First-principles data

With r²SCAN+rVV10, we obtain for a free-standing ZrO2 slab (parent phase: polar orthorhombic Pca21, orientation: (101), cation layers: 8) (polar axis c, with 1 HF taken up on each face per 37 Å² cell) (remark: not checked against measurements; includes the effect of the field from its faces' net charge; it may have no barrier to the lower form; only metastable) a surface excess stress per side of the slab, parallel to the 5.06 Å cell axis (negative if compressive) of -2.53 N/m, an excess stress per surface transverse to the 5.06 Å cell edge (positive values tensile) of 1.62 N/m and an unsigned excess shear stress τ per film face along the cell's 5.06 Å side of 0.11 N/m.